DFT results

crystal	space group	system	theory	remark	result
B-Nb2O5	-	copper substituting for niobium	DFT-r2SCAN	the spin is unsure	no. of unpaired e⁻ (charge +1) 1; no. of unpaired e⁻ (charge -2) 2; no. of unpaired e⁻ (charge -3) 1; no. of unpaired e⁻ (charge -4) 0.0; Cu site-projected magnetic moment inside the PAW augmentation sphere, defect charge +1 -0.09 μ_B; Cu site-projected magnetic moment inside the PAW augmentation sphere, defect charge -2 1.00 μ_B
HfO2	P42/nmc	Ag on Hf's site	DFT-r2SCAN	the spin is unsure	no. of unpaired e⁻ (charge +1) 0.0; no. of unpaired e⁻ (charge -1) 0.0; no. of unpaired e⁻ (charge -2) 1; no. of unpaired e⁻ (charge -3) 0.0; no. of unpaired e⁻ (charge -4) 1; Ag site-projected magnetic moment inside the PAW augmentation sphere, defect charge -2 0.47 μ_B
HfZrO4	Cmmm	W on Zr's site	DFT-r2SCAN	the spin is unsure	no. of unpaired e⁻ (charge -3) 1
beta-Ga2O3	C2/m	P on O's site, on the 4i site with 3 Ga neighbours at a mean 1.87 Å	DFT-r2SCAN	-	no. of unpaired e⁻ (charge +7) 0.0
TiZrPb2O6	R3m, No. 160	niobium substituting for lead, 3a site, CN = 9 (O), d_avg = 2.77 Å	DFT-r2SCAN	the spin is unsure	no. of unpaired e⁻ (charge -1) 0.0
Si2CN4	Aea2	Ga on C's site	DFT-r2SCAN	the spin is unsure	no. of unpaired e⁻ (charge 0) 1; no. of unpaired e⁻ (charge -1) 0.0; no. of unpaired e⁻ (charge -3) 0.0
C-type La2O3	-	boron substituting for oxygen	DFT-r2SCAN	-	no. of unpaired e⁻ (charge -2) 1; no. of unpaired e⁻ (charge -3) 0.0; B site-projected magnetic moment inside the PAW augmentation sphere, defect charge +4 0.00 μ_B; B site-projected magnetic moment inside the PAW augmentation sphere, defect charge +2 0.01 μ_B; B site-projected magnetic moment inside the PAW augmentation sphere, defect charge 0 0.20 μ_B; B site-projected magnetic moment inside the PAW augmentation sphere, defect charge -2 0.27 μ_B
ordered In0.5Al0.5P	P-4m2, No. 115	interstitial chlorine	DFT-r2SCAN	the spin is unsure; a lower state may be missing	no. of unpaired e⁻ (charge +1) 0.0; no. of unpaired e⁻ (charge 0) 1; no. of unpaired e⁻ (charge -1) 0.0; Cl site-projected magnetic moment inside the PAW augmentation sphere, defect charge 0 0.09 μ_B